optB88-vdW//rev-vdW-DF2 run on Ni(dmap)2 adsorbed on Ni/Si-terminated NiSi(111) precovered with 2.6 H per nm², 1.54 nm² cell, dmap: 1-dimethylamino-2-propoxide (remark: the same calculation in rev-vdW-DF2 missed its lab check on clean surfaces) finished: adsorbate binding energy (negative = attractive) = -4.14 eV
r2SCAN+rVV10//rev-vdW-DF2 run on Al(CH3CH(CH2)CH3)3 adsorbed on Al/Ni-terminated NiAl(110) precovered with 6.1 Cl per nm², A = 1.64 nm² (remark: the same calculation in rev-vdW-DF2 missed its lab check on clean surfaces; the layer rearranges into a higher form than its reference, and a lower one may exist; an adsorbed state may be short-lived; it may split as it lands; the search may have missed a lower arrangement of the layer) finished: adsorbate binding energy (negative = attractive) = -1.01 eV
r2SCAN+rVV10//rev-vdW-DF2 run on H2 adsorbed on Al-terminated RuAl(100) precovered with 22.3 O per nm², A = 1.07 nm² (remark: the same calculation in rev-vdW-DF2 missed its lab check on clean surfaces; the surface itself rearranges; may include a further rebuilding of the surface) finished: adsorbate binding energy (negative = attractive) = -0.06 eV, change in adsorption energy relative to the clean surface (positive = weaker binding) = -0.01 eV
RPBE//rev-vdW-DF2 run on Si2Cl6/PtSi(011) (b < a < c setting, Si-terminated) with 5.1 F/nm² preadsorbed, A = 1.58 nm² (remark: the same calculation in rev-vdW-DF2 missed its lab check on clean surfaces) finished: adsorbate binding energy (negative = attractive) = 0.33 eV, change in adsorption energy relative to the clean surface (positive = weaker binding) = -0.01 eV
ωB97M-V//r2SCAN+rVV10 run on HI precursor or reactant on an unpassivated monoclinic ZrO2(-111) surface, 0.75 intact molecules per nm² (remark: not checked against measurements; at best metastable, as a reacted form is lower in r2SCAN+rVV10) finished: electronic adsorption energy ΔE_ads, exothermic negative = -0.56 eV
rev-vdW-DF2//r2SCAN+rVV10 run on OH/β-Si3N4(0001) with 6.0 nm⁻² Si–H and 6.0 nm⁻² NH, 0.67 intact molecules per nm² (remark: not checked against measurements; at best metastable, as a reacted form is lower in r2SCAN+rVV10; a bond of the surface opens) finished: electronic adsorption energy ΔE_ads, exothermic negative = -1.46 eV
HSE06-D3//r2SCAN+rVV10 run on CoCp2 adsorbed on Si(100)-(2×1), with one F on each dimer atom, 0.85 intact molecules per nm² (remark: not checked against measurements; the program warned about an electronic state; the gap nearly closes, so it's sensitive to the cell and method) finished: electronic adsorption energy ΔE_ads, exothermic negative = -0.75 eV
vdW-DF2 run on SiH3(NMe2) adsorbed on Co(0001), with a full layer of H in fcc hollows, coverage 1.19 per nm², intact (remark: not checked against measurements) finished: electronic adsorption energy ΔE_ads, exothermic negative = -0.46 eV
optB88-vdW//rev-vdW-DF2 run on Mo(C6H6)2 on Si-terminated tetragonal MoSi2(112) with 4.8 preadsorbed H atoms per nm², A = 1.65 nm² (remark: the same calculation in rev-vdW-DF2 missed its lab check on clean surfaces) finished: adsorbate binding energy (negative = attractive) = -1.25 eV, change in adsorption energy relative to the clean surface (positive = weaker binding) = -0.10 eV
r2SCAN+rVV10//rev-vdW-DF2 run on CH3CN adsorbed on Al/Co-terminated CoAl(110) precovered with 14.3 Al per nm², 0.91 nm² cell (remark: the same calculation in rev-vdW-DF2 missed its lab check on clean surfaces; the slab's lower magnetic state isn't used) finished: adsorbate binding energy (negative = attractive) = -1.49 eV, change in adsorption energy relative to the clean surface (positive = weaker binding) = 1.02 eV
vdW-DF2 run on CpHf(NMe2)3/Pd(111), bare surface, 0.95 intact molecules per nm² (remark: the same calculation in r2SCAN+rVV10 missed its lab check) finished: electronic adsorption energy ΔE_ads, exothermic negative = -1.20 eV
RPBE//rev-vdW-DF2 run on SiHCl3 adsorbed on Si-terminated NbSi2(10-12) precovered with 9.1 Cl per nm², 1.53 nm² cell (remark: the same calculation in rev-vdW-DF2 missed its lab check on clean surfaces; the surface itself rearranges; the layer rearranges into a lower form than its reference; an adsorbed state may be short-lived; the layer has a lower arrangement that the search missed; the search may have missed a lower arrangement of the layer; may include a further rebuilding of the surface) finished: adsorbate binding energy (negative = attractive) = 0.26 eV, change in adsorption energy relative to the clean surface (positive = weaker binding) = 0.05 eV
RPBE//rev-vdW-DF2 run on (CH3)2NNH2* on NH-precovered Ir(111), 7.8 NH nm⁻², A = 1.03 nm² (remark: the same calculation in rev-vdW-DF2 missed its lab check on clean surfaces; the layer has a lower arrangement that the search missed) finished: adsorbate binding energy (negative = attractive) = -0.08 eV
RPBE//rev-vdW-DF2 run on cyclo[CH2CH2CH2CH2CH2](ads) on Ti5Si3(0001), Si/Ti-terminated (remark: the same calculation in rev-vdW-DF2 missed its lab check; the program warned about an electronic state) finished: adsorbate binding energy (negative = attractive) = 0.58 eV, formation energy referenced to gas-phase CH4 and H2 = 4.68 eV
RPBE-D3//r2SCAN+rVV10 run on pyridine adsorbed on bare rutile GeO2(110), coverage 0.93 per nm², intact (remark: depends on the slab's thickness) finished: electronic adsorption energy ΔE_ads, exothermic negative = -1.58 eV
r2SCAN+rVV10 run on octafluorocyclobutane adsorbed on bare Ta(110), 0.81 intact molecules per nm² (remark: this method missed its lab check) finished: electronic adsorption energy ΔE_ads, exothermic negative = -0.36 eV
RPBE-D3//r2SCAN+rVV10 run on NMe3 adsorbed on bare monoclinic HfO2(-111), 0.76 intact molecules per nm² finished: electronic adsorption energy ΔE_ads, exothermic negative = -1.28 eV
RPBE//rev-vdW-DF2 run on SiH3CH3* on Si-terminated TaSi2(10-12) precovered by CH3O* at 7.9 nm⁻², A = 1.53 nm² (remark: the same calculation in rev-vdW-DF2 missed its lab check on clean surfaces; the surface itself rearranges; the layer rearranges into a lower form than its reference; an adsorbed state may be short-lived; it may split as it lands; the layer has a lower arrangement that the search missed; the search may have missed a lower arrangement of the layer; may include a further rebuilding of the surface) finished: adsorbate binding energy (negative = attractive) = 0.12 eV
rev-vdW-DF2//r2SCAN+rVV10 run on CH3COOH/InAs(110) (clean surface), 0.64 intact molecules per nm² (remark: the same calculation in r2SCAN+rVV10 missed its lab check) finished: electronic adsorption energy ΔE_ads, exothermic negative = -0.81 eV
r2SCAN+rVV10//rev-vdW-DF2 run on Rh(acac)3 adsorbed on Rh(211) precovered with 5.6 CO per nm², 1.78 nm² cell, acac: acetylacetonate (remark: the same calculation in rev-vdW-DF2 missed its lab check on clean surfaces; the slab's lower magnetic state isn't used) finished: adsorbate binding energy (negative = attractive) = -3.27 eV, change in adsorption energy relative to the clean surface (positive = weaker binding) = 0.21 eV
vdW-DF2 run on BCl3 adsorbed on bare Ag(111), coverage 0.87 per nm², intact (remark: the same calculation in r2SCAN+rVV10 missed its lab check) finished: electronic adsorption energy ΔE_ads, exothermic negative = -0.32 eV
optB88-vdW//rev-vdW-DF2 run on O2 adsorbed on the (131) surface of C54-phase TiSi2 with mixed Si/Ti termination (lattice parameters a < b < c) (remark: the same calculation in rev-vdW-DF2 missed its lab check; some starts fell apart, so it may be short-lived) finished: adsorbate binding energy (negative = attractive) = -3.29 eV, formation energy referenced to gas-phase H2O and H2 = 1.48 eV
RPBE//rev-vdW-DF2 run on adsorbed MoOCl3 on Mo(110) with preadsorbed O at 10.7 atoms/nm², A = 1.12 nm² (remark: the same calculation in rev-vdW-DF2 missed its lab check on clean surfaces; the layer rearranges into a higher form than its reference, and a lower one may exist; an adsorbed state may be short-lived; it may split as it lands; a ligand has nearly left the adsorbed molecule; the layer has a lower arrangement that the search missed) finished: adsorbate binding energy (negative = attractive) = -0.79 eV, change in adsorption energy relative to the clean surface (positive = weaker binding) = 2.38 eV
RPBE//rev-vdW-DF2 run on CH3C(CH2)NH2 on η2-CuAl(001), Al/Cu termination, axes chosen so that b < c < a (remark: the same calculation in rev-vdW-DF2 missed its lab check) finished: adsorbate binding energy (negative = attractive) = -1.01 eV, E_f [CH4(g)/NH3(g)/H2(g) reference] = 2.64 eV